Computed values

PBEsol run on CuIn3P2S2 (P-4m2) finished: atomic volume = 23.0 Å³/atom